crystal, symmetry, case, theory, remark, result
KAgSe, "P4/nmm, tetragonal", "substitutional Cd impurity at the Ag site, 1-in-8 replacement", SOGGA, -, substitution energy E_sub 0.30 eV
La₂Ir₂RhHg, "C2/m, monoclinic", -, r²SCAN, -, D_calc 13.26 g/cm³; average nearest-neighbor distance ⟨dNN⟩ 2.881 Å; a-axis lattice constant 9.376 Å; unit-cell edge length b 5.636 Å; unit-cell parameter c 5.439 Å; lattice angle β of the conventional cell 122.7 deg
ordered Hf₄.₅Zr₆.₅TaN₁₂, "P31m, trigonal", dopant pair: middle, r2SCAN+SOC, -, average DOS within approximately ±0.4 eV of the Fermi level 0.266 states/eV per atom
Pt5Al, P-62m, -, PET-OMat-S (machine-learned potential), -, formation energy per atom -0.38 eV atom⁻¹
W₄RuIr₃, "Fmm2, orthorhombic", -, PET-OMAD-S (machine-learned potential), -, G_Hill 158.1 GPa; isotropic Young's modulus in the Voigt–Reuss–Hill (VRH) scheme 408.1 GPa; Γ-point frequency of the computational cell's topmost phonon branch 239.2 cm⁻¹; enthalpy of mixing ΔH_mix from the Pmma end members WIr and WRu -9.595 meV per atom; VRH Poisson's ratio 0.290; aggregate compressional wave velocity VP 5.174 km/s
ordered Sn₀.₁₈₇₅Ge₀.₆₈₇₅Si₀.₁₂₅, "P3m1, trigonal", "neutral Sn-on-Ge antisite (site 3 of 11), 48-atom supercell", PBEsol, -, calculated HOMO-LUMO gap 0.000 eV
YPt₂Al₃, "P6/mmm, hexagonal", -, r²SCAN, -, average DOS within approximately ±0.4 eV of the Fermi level 0.365 states/eV per atom
Sc₃AuO₆, "P1̄, triclinic", "(100) surface, t_film = 6.4 Å", r2SCAN+D3(BJ), -, surface energy σ 1.68 J/m^2
TiO, "P6̄2m, hexagonal", "substitutional Ga impurity at the Ti site (6-fold site), 1-in-18 replacement", r²SCAN, -, average DOS within approximately ±0.4 eV of the Fermi level 0.158 states/eV per atom
TaCo₂P₂, "P3̄m1, trigonal", "substitutional Cl impurity at the P site, 1-in-12 replacement", HSE06, -, substitution energy E_sub 3.83 eV
In₈N₃As₅, "Pmm2, orthorhombic", "substitutional Se impurity at the As site (site 1 of 3), 1-in-10 replacement", HSE06, doubtful: it includes the strain energy of another functional's geometry, substitution energy E_sub -0.79 eV
V₂RhPd₂, "I4/mmm, tetragonal", "(110) surface, t_film = 7.6 Å", LDA, -, calculated band gap 0.00 eV
Ru₄FeGa₅, "P4/mmm, tetragonal", "(110) surface, t_film = 8.4 Å", HSEsol, -, net spin moment 0.39 μ_B/atom
ordered Cd₀.₄Zn₀.₆Se, "Cm, monoclinic", -, r²SCAN, -, a-axis lattice constant 7.145 Å; unit-cell edge length b 20.84 Å; unit-cell parameter c 4.119 Å
Sc₂Si₃, "Fdd2, orthorhombic", -, r²SCAN, -, a-axis lattice constant 9.017 Å; unit-cell edge length b 13.71 Å; unit-cell parameter c 5.339 Å; D_calc 3.504 g/cm³; average nearest-neighbor distance ⟨dNN⟩ 2.580 Å; minimum atomic pair distance r_min 2.453 Å
BaAl₂S₄, "I422, tetragonal", "(100) surface, t_film = 11.5 Å", r²SCAN, -, E_vac − E_CBM 2.54 eV